Hf₂CO (101̄0) surface in R3̄m, d_slab = 5.6 Å by PBEsol => E_surf 2.78 J/m²
β-NiS (112̄0) surface, d_slab = 14.1 Å by SevenNet-l3i5 (machine-learned potential) => E_surf 0.32 J/m²
tetragonal WSi₂ (001) surface, d_slab = 3.9 Å by PET-OMat-S (machine-learned potential) => E_surf 2.29 J/m²
pyrite-type MgTe₂ (111) surface in Pa3̄, d_slab = 4.1 Å by PBE => E_surf 0.66 J/m²
Na₅Cl₃I₂ (100) surface in C2/m, d_slab = 18.4 Å by PW91 => E_surf 0.26 J/m²
SrMn₂P₂ (112̄0) surface in P3̄m1, d_slab = 3.8 Å by PBEsol => E_surf 1.16 J/m²
Ni (001) surface, d_slab = 8.7 Å by PBEsol => E_surf 2.63 J/m² [measured: Ni (Fm-3m): mean surface energy = 2.28 J/m² (solid-vapor surface)]
CoPdNi in P3m1, (11-20) surface, 6.6 Å film by EAM (force field) => E_surf 1.87 J/m²
LaNi₂As₂ (101) surface in I4/mmm, d_slab = 11.4 Å by PET-OMat-S (machine-learned potential) => E_surf 0.84 J/m²
WMoSi₄ (010) surface in P2₁/m, d_slab = 6.8 Å by SevenNet-l3i5 (machine-learned potential) => E_surf 1.64 J/m²
Cr₃B₄ (100) surface in Immm, d_slab = 4.3 Å by r2SCAN (remark: doubtful: it includes the strain energy of another functional's geometry) => E_surf 3.87 J/m²
wurtzite AgBr (112̄0) surface in P6₃mc, d_slab = 17.4 Å by PBE (remark: doubtful: it includes the strain energy of another functional's geometry) => E_surf 0.09 J/m²